DFT results

crystal  symmetry  method  result
tetragonal Mg4FeRh5  P4/mmm  DFT (r2SCAN)  states at the Fermi level per eV per atom of its element (Fe 3d) 0.14; states at the Fermi level per eV per atom of its element (Rh 4d) 0.42
cubic CrV4Se8  F-43m  DFT (r2SCAN)  states at the Fermi level per eV per atom of its element (Cr 3d) 1.99; states at the Fermi level per eV per atom of its element (V 3d) 1.17; states at the Fermi level per eV per atom of its element (Se 4p) 0.20
tetragonal Ca2Ga2Al5  P4/mmm  DFT (r2SCAN)  states at the Fermi level per eV per atom of its element (Ca 3d) 0.36; states at the Fermi level per eV per atom of its element (Ga 4s) 0.036; states at the Fermi level per eV per atom of its element (Ga 4p) 0.25; states at the Fermi level per eV per atom of its element (Al 3p) 0.22
Sc3ZrPd4  R-3m  DFT (r2SCAN)  states at the Fermi level per eV per atom of its element (Sc 3d) 0.78; states at the Fermi level per eV per atom of its element (Zr 4d) 1.31; states at the Fermi level per eV per atom of its element (Pd 4d) 0.21
orthorhombic Ba2YBi2  Ibam  r2SCAN+rVV10  states at the Fermi level per eV per atom of its element (Ba 5d) 0.44; states at the Fermi level per eV per atom of its element (Y 4d) 0.77; states at the Fermi level per eV per atom of its element (Bi 6s) 0.008; states at the Fermi level per eV per atom of its element (Bi 6p) 0.057
Sr3CaNi  Pm-3m  DFT (r2SCAN)  states at the Fermi level per eV per atom of its element (Sr 4d) 0.57; states at the Fermi level per eV per atom of its element (Ca 3d) 0.60; states at the Fermi level per eV per atom of its element (Ni 3d) 0.18
trigonal CaPdAsO6  P312  DFT (r2SCAN)  states at the Fermi level per eV per atom of its element (Ca 3d) 0.033; states at the Fermi level per eV per atom of its element (Pd 4d) 0.94; states at the Fermi level per eV per atom of its element (As 4s) 0.006; states at the Fermi level per eV per atom of its element (As 4p) 0.018; states at the Fermi level per eV per atom of its element (O 2p) 0.57
CaIn2Ga  I4/mmm  DFT (r2SCAN)  states at the Fermi level per eV per atom of its element (Ca 3d) 0.35; states at the Fermi level per eV per atom of its element (In 5s) 0.11; states at the Fermi level per eV per atom of its element (In 5p) 0.37; states at the Fermi level per eV per atom of its element (Ga 4s) 0.14; states at the Fermi level per eV per atom of its element (Ga 4p) 0.34
MgAg4Zn3  P4/mmm  DFT (r2SCAN)  states at the Fermi level per eV per atom of its element (Ag 4d) 0.032; states at the Fermi level per eV per atom of its element (Zn 3d) 0.004
orthorhombic Ti2IrZn5  Pbam  DFT (r2SCAN)  states at the Fermi level per eV per atom of its element (Ti 3d) 1.27; states at the Fermi level per eV per atom of its element (Ir 5d) 0.43; states at the Fermi level per eV per atom of its element (Zn 3d) 0.013
orthorhombic ZrAlSb2  Amm2  DFT (r2SCAN)  states at the Fermi level per eV per atom of its element (Zr 4d) 0.36; states at the Fermi level per eV per atom of its element (Al 3p) 0.14; states at the Fermi level per eV per atom of its element (Sb 5s) 0.013; states at the Fermi level per eV per atom of its element (Sb 5p) 0.24
orthorhombic LiBaPu2N4  Cmcm  DFT (r2SCAN)  states at the Fermi level per eV per atom of its element (Ba 5d) 0.044; states at the Fermi level per eV per atom of its element (Pu 6d) 0.052; states at the Fermi level per eV per atom of its element (Pu 5f) 0.50; states at the Fermi level per eV per atom of its element (N 2p) 0.068
rhombohedral Y8Pt3AsTe4  R-3m  r2SCAN+rVV10  states at the Fermi level per eV per atom of its element (Y 4d) 1.06; states at the Fermi level per eV per atom of its element (Pt 5d) 0.12; states at the Fermi level per eV per atom of its element (As 4s) 0.005; states at the Fermi level per eV per atom of its element (As 4p) 0.15; states at the Fermi level per eV per atom of its element (Te 5s) 0.013; states at the Fermi level per eV per atom of its element (Te 5p) 0.13
GaHf4S8  R-3m  DFT (r2SCAN)  states at the Fermi level per eV per atom of its element (Ga 4s) 0.030; states at the Fermi level per eV per atom of its element (Ga 4p) 0.042; states at the Fermi level per eV per atom of its element (Hf 5d) 0.74; states at the Fermi level per eV per atom of its element (S 3p) 0.092
orthorhombic MnGaSe3  Cmc21  r2SCAN+rVV10  states at the Fermi level per eV per atom of its element (Mn 3d) 0.30; states at the Fermi level per eV per atom of its element (Ga 4s) 0.007; states at the Fermi level per eV per atom of its element (Ga 4p) 0.030; states at the Fermi level per eV per atom of its element (Se 4p) 0.29
orthorhombic MnNiZn  Imm2  DFT (r2SCAN)  states at the Fermi level per eV per atom of its element (Mn 3d) 0.20; states at the Fermi level per eV per atom of its element (Ni 3d) 0.38; states at the Fermi level per eV per atom of its element (Zn 3d) 0.006
Ba2Al3Si  Pmm2  DFT (r2SCAN)  states at the Fermi level per eV per atom of its element (Ba 5d) 0.75; states at the Fermi level per eV per atom of its element (Al 3p) 0.42; states at the Fermi level per eV per atom of its element (Si 3p) 0.18
Pd4CuGaAs  P4/mmm  DFT (r2SCAN)  states at the Fermi level per eV per atom of its element (Pd 4d) 0.27; states at the Fermi level per eV per atom of its element (Cu 3d) 0.11; states at the Fermi level per eV per atom of its element (Ga 4s) 0.049; states at the Fermi level per eV per atom of its element (Ga 4p) 0.52; states at the Fermi level per eV per atom of its element (As 4s) 0.079; states at the Fermi level per eV per atom of its element (As 4p) 0.49
monoclinic La3Ir2Sn4  C2/m  DFT (r2SCAN)  states at the Fermi level per eV per atom of its element (La 5d) 0.75; states at the Fermi level per eV per atom of its element (La 4f) 0.067; states at the Fermi level per eV per atom of its element (Ir 5d) 0.42; states at the Fermi level per eV per atom of its element (Sn 5s) 0.026; states at the Fermi level per eV per atom of its element (Sn 5p) 0.25
orthorhombic Bi2MnRhO8  Cmmm  DFT (r2SCAN)  states at the Fermi level per eV per atom of its element (Bi 6s) 0.20; states at the Fermi level per eV per atom of its element (Bi 6p) 0.017; states at the Fermi level per eV per atom of its element (Mn 3d) 0.45; states at the Fermi level per eV per atom of its element (Rh 4d) 0.36; states at the Fermi level per eV per atom of its element (O 2p) 0.14
monoclinic Ca6Cu2Si7  C2/m  DFT (r2SCAN)  states at the Fermi level per eV per atom of its element (Ca 3d) 0.23; states at the Fermi level per eV per atom of its element (Cu 3d) 0.15; states at the Fermi level per eV per atom of its element (Si 3p) 0.32
monoclinic Ti8MoSi2  C2/m  DFT (r2SCAN)  states at the Fermi level per eV per atom of its element (Ti 3d) 0.90; states at the Fermi level per eV per atom of its element (Mo 4d) 0.75; states at the Fermi level per eV per atom of its element (Si 3p) 0.15
monoclinic Sr3Pt2Ge4  C2/m  DFT (r2SCAN)  states at the Fermi level per eV per atom of its element (Sr 4d) 0.24; states at the Fermi level per eV per atom of its element (Pt 5d) 0.21; states at the Fermi level per eV per atom of its element (Ge 4s) 0.036; states at the Fermi level per eV per atom of its element (Ge 4p) 0.31
ZrPdZn  P63/mmc  DFT (r2SCAN)  states at the Fermi level per eV per atom of its element (Zr 4d) 1.15; states at the Fermi level per eV per atom of its element (Pd 4d) 0.23; states at the Fermi level per eV per atom of its element (Zn 3d) 0.009
tetragonal Ba2Sc2Bi2S  I4/mmm  r2SCAN+rVV10  states at the Fermi level per eV per atom of its element (Ba 5d) 1.30; states at the Fermi level per eV per atom of its element (Sc 3d) 1.48; states at the Fermi level per eV per atom of its element (Bi 6s) 0.011; states at the Fermi level per eV per atom of its element (Bi 6p) 0.11; states at the Fermi level per eV per atom of its element (S 3p) 0.058
hexagonal Sc6MgSb2  P-62m  DFT (r2SCAN)  states at the Fermi level per eV per atom of its element (Sc 3d) 0.97; states at the Fermi level per eV per atom of its element (Sb 5s) 0.003; states at the Fermi level per eV per atom of its element (Sb 5p) 0.035
tetragonal Fe2Pt3Zn  P4/mmm  DFT (r2SCAN)  states at the Fermi level per eV per atom of its element (Fe 3d) 0.76; states at the Fermi level per eV per atom of its element (Pt 5d) 0.21; states at the Fermi level per eV per atom of its element (Zn 3d) 0.008
tetragonal Y4ZrSb5  I4/mmm  r2SCAN+rVV10  states at the Fermi level per eV per atom of its element (Y 4d) 0.22; states at the Fermi level per eV per atom of its element (Zr 4d) 1.00; states at the Fermi level per eV per atom of its element (Sb 5s) 0.003; states at the Fermi level per eV per atom of its element (Sb 5p) 0.10
monoclinic Hf4Te5S  C2/m  r2SCAN+rVV10  states at the Fermi level per eV per atom of its element (Hf 5d) 0.45; states at the Fermi level per eV per atom of its element (Te 5s) 0.004; states at the Fermi level per eV per atom of its element (Te 5p) 0.16; states at the Fermi level per eV per atom of its element (S 3p) 0.023
tetragonal Y6Sc2Mg  P42/mnm  DFT (r2SCAN)  states at the Fermi level per eV per atom of its element (Y 4d) 0.91; states at the Fermi level per eV per atom of its element (Sc 3d) 0.94
orthorhombic RuBrCl2  Ama2  r2SCAN+rVV10  states at the Fermi level per eV per atom of its element (Ru 4d) 1.43; states at the Fermi level per eV per atom of its element (Br 4p) 0.36; states at the Fermi level per eV per atom of its element (Cl 3p) 0.26
tetragonal FeRhCu  P4/nmm  DFT (r2SCAN)  states at the Fermi level per eV per atom of its element (Fe 3d) 0.39; states at the Fermi level per eV per atom of its element (Rh 4d) 0.58; states at the Fermi level per eV per atom of its element (Cu 3d) 0.17